In2HfSiO7 (Cm) was studied in DFT-PBEsol, where its excess enthalpy over a mechanical mixture of C2/m In2Hf2O7 and C2/m In2Si2O7 equals 1.922 meV per atom.